a Ge dangling bond (backed by three O) near the interface of GeO2 on Ge(001), 3.7 Å into the amorphous GeO2 from interface 2, total charge 0, reaction: Ge• + NH3 → Ge-NH2 + H | HISS (remark: one path at one site in one model; the bonds that change differ from those named; an end point may not be fully relaxed; not checked against measurements) | energy of the transition state with respect to the neutral dangling bond plus free NH3: 1.32 eV
reaction of adsorbed Ti(NH2)Cl to give adsorbed Ti(HCl)(NH) on a slab of TiN(100) terminated by N/Ti | harmonic transition-state theory on r²SCAN+rVV10//rev-vdW-DF2 (remark: the same calculation in rev-vdW-DF2 missed its lab check on barriers) | log10(k_f/s⁻¹) at 200 °C: -20.4 | log10(k_f/s⁻¹) at 300 °C: -14.2 | log10(k_f/s⁻¹) at 400 °C: -9.9 | log10 of the reverse rate constant in s⁻¹ at 300 °C: 12.0
dissociative ionization of gas-phase CrOCl by electron impact to give CrO⁺ + Cl + 2e⁻ | B2GP-PLYP-D3(BJ)//ωB97X-D3(BJ) (remark: not checked against measurements; spin-contaminated) | 0 K thermochemical threshold energy: 12.66 eV
excess Co atom in non-crystalline HfSiO4, charge +3, Fermi level at mid-gap, mean over cells' lowest sites | PBEsol on r²SCAN geometries (remark: not checked against measurements; a learned potential made the glass; an electronic state is unsure) | solution energy relative to bulk Co: 3.90 eV | incorporation energy relative to an isolated Co atom: -1.92 eV
single K atom on freestanding 1T-PtS2 monolayer with one S vacancy in the top S layer, where it lands from above, in a periodic sheet of 47 atoms | r²SCAN+rVV10 | HOMO energy referenced to vacuum at the atom-bearing face: -4.61 eV | E_LUMO vs. vacuum level on the side with the atom: -4.16 eV
the reaction CHCHCHCCH* → CHCHCCH* + CH* on Si-terminated IrSi(011) (axes b < a < c) | harmonic transition-state theory on RPBE//rev-vdW-DF2 | log10(k_f/s⁻¹) at 200 °C: -2.3 | log10(k_f/s⁻¹) at 300 °C: 0.5 | log10(k_f/s⁻¹) at 400 °C: 2.4 | log10 of the site-normalized backward rate constant in s⁻¹ at unit coverages, 300 °C: 5.9
NiAl (Pm-3m), vanadium dopant on an Al site | RPBE + defect scattering theory (remark: not checked against measurements) | residual resistivity per atomic percent in the dilute limit: 11.3 μΩ cm per at.%
regular silicon–oxygen bond near the interface of amorphous SiO2 deposited on amorphous InGaZnO4 (model 2), 0.8 Å into the amorphous SiO2 from interface 2, total charge 0, reaction: Si-O + H2 → Si-H + H-O | r²SCAN (remark: one path at one site in one model; more than one step, with one saddle converged; not checked against measurements) | forward activation energy: 1.70 eV | reverse reaction barrier: 0.24 eV